r²SCAN run on monoclinic gallium oxide, Ga-site Nb, octahedral Ga site, charge +1, 1 unpaired electron finished: minimum principal value of the onsite force-constant tensor Φ_ii of the niobium atom = 20.8 eV/Å², middle eigenvalue of the on-site force-constant matrix of Nb = 25.8 eV/Å², on-site IFC of Nb (stiffest axis) = 33.2 eV/Å²